Calculated properties

1. amorphous In-Ga-Zn-O (In:Ga:Zn = 2:1:2), In atom (neighbours O at 2.11, 2.11, 2.12, 2.21 and 2.24 Å; nearest metal Ga at 2.97 Å; 4.84 Å from the defect) at an O vacancy with one H 3.3 Å away (charge 0; as H on metal; the missing O was bonded to 1 In, 1 Ga and 1 Zn; the metals nearest to the vacant site are In at 1.7 Å, Zn at 2.1 Å, In at 2.2 Å, Ga at 3.4 Å and In at 3.5 Å): HSE06 on r²SCAN geometries (remark: a learned potential made the glass; this form is never the stable one in HSE06) net s spin on the atom (in its PAW sphere) 0.002 electrons, net p spin on the atom (in its PAW sphere) 0.001 electrons, net d spin on the atom (in its PAW sphere) 0.001 electrons
2. homogeneous gas reaction SiCl(CH$_{3}$)$_{3}$ + SiF$_{2}$ → CH$_{3}$Si(CH$_{3}$)$_{2}$SiClF$_{2}$ (bond insertion): r²SCAN-D4//ωB97X-D3(BJ) reaction enthalpy at 298 K -142.4 kJ/mol
3. H-saturated Si$_{0.5}$Ge$_{0.5}$(100)-(2×1) with one H per dimerized surface atom, band of the bend of SiH bonded to three Ge (2 modes per cell) at the reacting site before the step Si-H* + HfCl4 → Si-HfCl3* + HCl, cell area 1.2 nm²: r²SCAN+rVV10 (remark: not checked against measurements; one random arrangement of the alloy) infrared intensity (per cell, field normal to the surface) 0.3 km/mol
4. anatase TiO$_{2}$, Cu atom occupying a Ti lattice site (Cu$_{Ti}$), overall spin moment 3 μB when the defect charge is 0, 2 μB when it is -1: HISS (remark: the same atoms are lower as another defect; a real capture probably passes through an excited state; such barriers missed their lab check, and real ones can be far lower) Marcus capture barrier (electron capture at charge 0) 0.68 eV
5. near-interfacial V_Si center in a Si$_{2}$N$_{2}$O-on-Si(001) stack, on the Si side, 9.0 Å from interface 2, site with 4 Si nearest neighbors, Fermi level at the Si valence band maximum, Si reservoir: HISS (remark: one site in one model; a nearby site is lower; a lower state of another sort isn't counted; not checked against measurements) formation energy (charge +1) 4.23 eV
6. aqueous cleavage of the Ge-Ge bond of GeH2-Ge on an edge of a ten-atom cage cut from germanium and capped with H, as on a (100) face (a cluster model of germanium) by water, 3 additional explicit water molecules, pure water, direct pathway without an adduct: ωB97M-V/SMD//B3LYP-D4 (remark: this method missed its lab check; no saddle was found, so a constrained structure stands in for it) Gibbs energy of the first transition state relative to the separated reactants (Ge-O forms, Ge-Ge breaks and H transfer, 25 °C) 164.6 kJ/mol
7. diamond:Si (Fd-3m host, 1.56% Si occupancy of the C sites, 2.8×10²¹ dopants per cm³), periodic dopants in the neutral charge state, lattice vectors of the r2SCAN-relaxed undoped host, spin-orbit effects omitted: r2SCAN meta-GGA (remark: not checked against measurements) shift of the valence band edge on doping (aligned at the host's cores) 0.124 eV, spectral weight kept by the valence band edge 94 %, share of the valence band edge on Si 3.3 %, shift of the conduction band edge on doping (aligned at the host's cores) -0.043 eV, spectral weight kept by the conduction band edge 97 %, share of the conduction band edge on Si 4.0 %
8. reaction Ni(tmeda)Cl2* → Ni(CH3N(CH3)CH2CHN(CH3)CH3)Cl2* + H* on Al/Ni-terminated NiAl(110) precovered with 21.9 Ni per nm², 1.64 nm² cell, tmeda: tetramethylethylenediamine: harmonic transition-state theory on RPBE//rev-vdW-DF2 (remark: may include the slab's own magnetism; the barrier may be too low, as DFT didn't follow the whole path; may be too fast, as any rise to the separated fragments isn't counted; may be bound too weakly, as this method favours another spin) log10 of the reaction probability per collision from the gas (300 °C) -10.2
9. S adsorbed on Si/Ti-terminated Ti$_{5}$Si$_{3}$(0001), 2.1 sulfur atoms per square nanometre, energetically most favourable site: rev-vdW-DF2 vibrational frequency of S in the fixed host (lowest of three modes) 208 cm⁻¹, vibrational frequency of S in the fixed host (middle of three modes) 215 cm⁻¹, vibrational frequency of S in the fixed host (highest of three modes) 285 cm⁻¹
10. C on O's site with added H near the interface of amorphous SiO2 on β-Ga2O3(-201), at a depth of 3.2 Å inside the β-Ga$_{2}$O$_{3}$, measured from interface 1: TASK (remark: one site in one model; a metastable level in HSE06; includes a wider rearrangement of the stack; the same calculation in HSE06 missed its lab check) transition level above valence band of β-Ga2O3 (+4/+3) 0.61 eV, transition level above valence band of β-Ga2O3 (+3/+2) 2.70 eV
11. amorphous In-Ga-Zn-O (In:Ga:Zn = 1:1:4), Zn atom (bonded to 4 O; 3.17 Å from the defect) at interstitial H (charge -1; as H on metal; nearest metals Zn at 1.9 Å, In at 1.9 Å, Zn at 2.2 Å, Zn at 2.5 Å and Zn at 3.2 Å): r2SCAN meta-GGA (remark: such values missed their lab check; a learned potential made the glass; usually not the lowest form at this charge; includes a lasting rearrangement of the glass; the sign means little, as η is near 1) quadrupole coupling C_Q of ⁶⁷Zn -14.9 MHz, field-gradient asymmetry η 0.92
12. Al(iPr-amd)Cl adsorbed on Al/Cu-terminated η2-CuAl(001) (axes b < c < a), iPr-amd: N,N'-diisopropylacetamidinate: optB88-vdW//rev-vdW-DF2 (remark: the same calculation in rev-vdW-DF2 missed its lab check) formation energy (against Al(s), CH4(g), NH3(g), HCl(g) and H2(g)) 2.09 eV
13. amorphous SiO$_{2}$ with a surface OH density of 4.1 nm⁻², reaction O-H* + O-Nb(OEt)4* → (O)2Nb(OEt)3* + EtOH (later ligand exchange; following O-H* + Nb(OEt)5 → O-Nb(OEt)4* + EtOH; the grafted Nb is bonded to one O and one OH of the surface), 1.45 nm² supercell: HSE06-D3(BJ)//r²SCAN+rVV10 with a CCSD(T) cluster correction (remark: r2SCAN+rVV10 missed its lab check on barriers; one patch of a glass that a learned potential made) activation barrier 0.40 eV, reverse barrier (from the adsorbed products) 1.00 eV, overall barrier (largest rise from any state to a later one, desorption included) 1.45 eV
14. m-ZrO$_{2}$, Cl atom occupying an O lattice site next to a Hf atom occupying a Zr lattice site (Cl$_{O}$–Hf$_{Zr}$), charge 0, spin 1/2, on the O site with 3 Zr at a mean 2.09 Å, about C1 symmetry, nucleus: Zr with 6 O at 2.10 to 2.27 Å and 1 Cl at 2.44 Å, with the most spin: PBEsol on HSE06 geometries (remark: hardly checked against measurements for such a metal; the orbital term is left out, and may be large; the isotropic part lacks core polarization) axial ⁹¹Zr hyperfine coupling b (A∥ = a + 2b) -8.84 MHz
15. amorphous In-Ga-Zn-O (In:Ga:Zn = 2:1:1), O atom (bonded to 3 In and 1 Zn; 2.92 Å from the defect) at an O vacancy holding one H (charge -1; as H on metal; the missing O was bonded to 1 In and 2 Ga; nearest metals Ga at 1.9 Å, Ga at 2.0 Å, In at 2.3 Å, In at 3.0 Å and Zn at 3.5 Å): HSE06 on r²SCAN geometries (remark: such values missed their lab check; a learned potential made the glass; it may ionize in a larger cell; metals trap two of the electrons, and in HSE06 such forms are almost never as stable as charge +1) quadrupole coupling C_Q of ¹⁷O 1.33 MHz
16. pyridine adsorbed on fluorinated hexagonal La2O3(0001), with 15.0 F per nm², coverage 0.83 per nm², intact: r²SCAN+rVV10 (remark: one of several forms of this termination; the surface is metastable, as it has a lower form) shortest bond from adsorbate N to surface La 2.65 Å
17. gaseous CrO2H(NMe2), name: (dimethylamido)hydridodioxochromium: ωB97M-V//ωB97X-D3(BJ) N 2p share of the extra electron's orbital in the relaxed anion 42 %, Cr 3d share of the extra electron's orbital in the relaxed anion 29 %, O 2p share of the extra electron's orbital in the relaxed anion 14 %, H 1s share of the extra electron's orbital in the relaxed anion 11 %, root-mean-square radius of the extra electron's orbital in the relaxed anion 1.7 Å
18. a regular N atom near the interface of Si4O5N2 on Si(001), 0.1 Å into the amorphous Si4O5N2 from interface 2, total charge +1, reaction: H in a bond of the channel → H on the interface's N: HISS + transition-state theory with a kT/h prefactor (remark: one path at one site in one model; not checked against measurements) log10 of the zero-point-corrected reverse rate per second (at 125 °C) -12.3, log10 of the zero-point-corrected reverse rate per second (at 400 °C) -1.8
19. underdense amorphous InGaZnO$_{4}$ of density 4.75 g/cm³, O vacancy holding one H (charge 0; as H on metal; the missing O was bonded to 1 In and 3 Zn; nearest metals Zn at 1.8 Å, Zn at 1.9 Å, In at 2.1 Å, Zn at 2.3 Å and Zn at 3.4 Å): HSE06 on r²SCAN geometries (remark: not checked against measurements; a learned potential made the glass; this form is never the stable one in HSE06) standard deviation of the whole ESR pattern from In, Ga and H hyperfine splittings 10.4 mT, standard deviation of the whole ESR pattern from In, Ga and H hyperfine splittings (without the nucleus that adds most) 6.9 mT, participation ratio of the spin (as a share of a cell of about 170 atoms) 0.040
20. clean Rh(111) single-crystal surface, ordered monolayer of the carboxylic acid C8H8O2 (R-COOH → RCOO* + ½ H2, R = benzyl): BEEF-vdW on rev-vdW-DF2 geometries (remark: this kind of calculation missed its lab check) packing density with the lowest energy per molecule (out of 3.22, 4.02 and 4.6) 3.22 molecules/nm²
21. otherwise clean InSb(110), reaction AsH2C(CH3)3(g) + CH3* → AsHC(CH3)3* + CH4(g) (exchange with a surface group; the molecule's H atom bonds to the surface group's C atom, and the rest of the molecule stays on the surface) at a surface In atom, a neighbouring Sb bears H, 1.80 nm² cell: rev-vdW-DF2//r²SCAN+rVV10 (remark: not checked against measurements) activation barrier (from the adsorbed state) 1.06 eV, transition-state energy (relative to the separated reactants) 0.31 eV, reverse barrier (from the adsorbed products) 1.48 eV
22. amorphous indium-zinc oxide (1:1 In:Zn), In atom (bonded to 5 O; 2.28 Å from the defect) at an O vacancy (charge +2; the missing O was bonded to 4 In; nearest metals In at 2.3 Å, In at 2.5 Å, In at 2.7 Å, In at 2.8 Å and Zn at 3.1 Å): r2SCAN meta-GGA (remark: not checked against measurements; a learned potential made the glass; includes a lasting rearrangement of the glass; without the cell's charged background, about 0.2 eV higher per unit of positive charge; with the core hole its sign may differ) initial-state In 1s binding-energy shift (relative to its element's mean in the defect-free film) 0.32 eV, initial-state In 1s binding-energy shift (relative to the same atom without the defect) 0.18 eV
23. a single Zr adatom at a close-packed step of Ag(100): RPBE (remark: the same calculation in r2SCAN+rVV10 missed its lab check on barriers; the adatom is metastable, as it's lower once it enters or rearranges the surface; functionals disagree on its spin) hopping barrier along the step's foot 0.328 eV, barrier for descending the step by a hop, from its upper edge 1.023 eV, barrier for descending the step by exchange, from its upper edge 0.097 eV
24. polar orthorhombic (Pca21) Hf$_{0.5}$Zr$_{0.5}$O$_{2}$ with Ga on 12.5% of the cation sites and compensating vacancies on 3.12% of the O sites, (001) epitaxial film, biaxial strain of +2%, alloy modelled by one Hf$_{14}$Zr$_{14}$Ga$_{4}$O$_{62}$ SQS, spatially uniform switching by oxygen transit through the metal planes, via Pbcm: DFT-LDA (remark: the same calculation in r2SCAN+rVV10 missed its lab check; the polar phase is strongly distorted; includes an atom's hop to another site; real films switch at far lower fields) intrinsic coercive field from the path's steepest slope (forward) 20.5 MV/cm, intrinsic coercive field from the path's steepest slope (backward) 15.7 MV/cm